Computed values

According to PBEsol, 2H-YCuO$_{2}$ (P6$_{3}$/mmc, hexagonal) (shear strain of +1.2% between the [11$\bar{2}$0] and [1$\bar{1}$00] directions) (remark: without LO-TO splitting) has a highest Γ-point phonon frequency of 730 cm⁻¹.

According to PET-OMAD-S (machine-learned potential), La6MoS12 (R-3) (remark: without LO-TO splitting) has a highest Γ-point phonon frequency of 353 cm⁻¹.

At the LDA level, In$_{2}$Al$_{2}$PSb$_{3}$ (P$\bar{4}$m2, tetragonal) (remark: without LO-TO splitting) shows a highest Γ-point phonon frequency of 341 cm⁻¹.

According to r2SCAN, Ga$_{2}$Al$_{2}$PAs$_{3}$ (Fmm2, orthorhombic) (+1.5% biaxial strain parallel to (001), zero out-of-plane strain) (remark: without LO-TO splitting) has a highest Γ-point phonon frequency of 399 cm⁻¹.

According to PBEsol, V4IrAu (P4/mmm) (remark: without LO-TO splitting) has a highest Γ-point phonon frequency of 280 cm⁻¹.

At the PBEsol level, HfTi$_{4}$Mn (C2/m, monoclinic) (-3.6% equibiaxial strain in (001)) (remark: without LO-TO splitting) shows a highest Γ-point phonon frequency of 307 cm⁻¹.

At the r2SCAN level, ordered Nb$_{0.4}$Ta$_{0.6}$ (C2/m, monoclinic) (constrained to the Nb$_{2}$Mo$_{3}$ lattice) (remark: without LO-TO splitting) shows a highest Γ-point phonon frequency of 211 cm⁻¹.

At the r2SCAN+D3(BJ) level, HRhS$_{2}$ (Pmn2$_{1}$, orthorhombic) (+2% equibiaxial strain in (010)) (remark: without LO-TO splitting) shows a highest Γ-point phonon frequency of 2611 cm⁻¹.